First-principles data

When Ni2Fe3Ti(PO4)6 [R3] is calculated with r²SCAN+U, the average Ni Bader charge is 1.47 e, the average Fe Bader charge is 2.07 e, the average Ti Bader charge is 2.48 e, the average P Bader charge is 3.90 e and the average O Bader charge is -1.46 e.
When Heusler LuPd2In [Fm-3m] is calculated with r²SCAN, the average Lu Bader charge is 1.69 e, the average Pd Bader charge is -0.98 e and the average In Bader charge is 0.27 e.
We ran r²SCAN+U on LiIn2NpBr6 [P21/c] and found that its average Li Bader charge is 0.92 e, its average In Bader charge is 0.76 e, its average Np Bader charge is 1.99 e and its average Br Bader charge is -0.74 e.
When RaSrInSbO<sub>6</sub> [F-43m] is calculated with r²SCAN, the average Ra Bader charge is 1.61 e, the average Sr Bader charge is 1.66 e, the average In Bader charge is 2.03 e, the average Sb Bader charge is 3.07 e and the average O Bader charge is -1.39 e.
When Ba<sub>4</sub>TiAs<sub>4</sub> [P4<sub>2</sub>/nmc] is calculated with r²SCAN+rVV10, the average Ba Bader charge is 1.33 e, the average Ti Bader charge is 1.42 e and the average As Bader charge is -1.68 e.
We ran r²SCAN on Ag<sub>2</sub>Au<sub>3</sub>Al [Cmmm] and found that its average Ag Bader charge is 0.18 e, its average Au Bader charge is -0.76 e and its average Al Bader charge is 1.92 e.
We ran r²SCAN+rVV10 on Sc<sub>2</sub>PoS<sub>2</sub> [Immm] and found that its average Sc Bader charge is 1.80 e, its average Po Bader charge is -1.02 e and its average S Bader charge is -1.28 e.
When Ba4BiAsI2 [P2/m] is calculated with r²SCAN+rVV10, the average Ba Bader charge is 1.34 e, the average Bi Bader charge is -1.79 e, the average As Bader charge is -1.90 e and the average I Bader charge is -0.84 e.